Compound & Symmetry & System & Functional & Remark & Surface energy γ [J m⁻²] \\
\hline
VLiO₃ & R3̄ & (101̄7) surface plane & r2SCAN+rVV10 & - & 0.64 \\
SnGa₂CdP₄ & I4̄2m & (103) surface plane & r2SCAN+rVV10 & - & 0.90 \\
Zr2CoNiGeSb & P21/m & (10-1) surface & r2SCAN & - & 1.57 \\
Ag₂Zr & I4/mmm & (001) surface plane & r2SCAN & - & 1.48 \\
ZnCdI₄ & I4₁cd & (112) surface plane & r2SCAN+rVV10 & - & 0.20 \\
SnAl₂ZnSb₄ & I4̄2m & (110) surface plane & r2SCAN & - & 0.60 \\
Na2Pt3Sb & R-3m & (01-12) surface & r2SCAN & - & 0.90 \\
Th₃As₄ & Pnma & (102) surface plane & r2SCAN & - & 0.97 \\
AlGe₂As & I4̄2d & (001) surface plane & r2SCAN & may be polar & 0.74 \\
La4BiSe3 & Pm-3m & (100) surface & r2SCAN+rVV10 & - & 0.65 \\
IrRu₇O₁₆ & Immm & (100) surface plane & r2SCAN & - & 1.35 \\
GaIn₁₅Zn₄O₄N₁₆ & P1 & (010) surface plane & r2SCAN+rVV10 & - & 1.50 \\
CdAgCsTe₂ & Pnma & (302) surface plane & r2SCAN+rVV10 & - & 0.41 \\
Re₂PS₄I₂ & P1̄ & (001) surface plane & r2SCAN+rVV10 & - & 0.18 \\
Si₆O₉N₂ & R3̄c & (011̄8) surface plane & r2SCAN+rVV10 & - & 1.69 \\
KSbSeS & Cc & (100) surface plane & r2SCAN+rVV10 & may be polar & 0.28 \\
TaTiO₄ & P2₁/c & (011) surface plane & r2SCAN & - & 0.85 \\
rock-salt SnTe & Fm-3m & (210) surface & r2SCAN+rVV10 & - & 0.39 \\
pyrochlore Lu2Ti2O7 & Fd-3m & (110) surface & r2SCAN & - & 1.31 \\
KGeNbO₅ & P1̄ & (110) surface plane & r2SCAN+rVV10 & - & 0.88 \\
Zn₂Cu₂SiS₂Cl₂ & I4̄m2 & (100) surface plane & r2SCAN & - & 0.18 \\
VTa₃Sr₄O₁₂ & C2/m & (110) surface plane & r2SCAN & - & 1.29 \\
Ge2Se & Cmmm & (100) surface & r2SCAN & - & 0.49 \\
NOF₃ & Pa3̄ & (110) surface plane & r2SCAN & - & 0.04 \\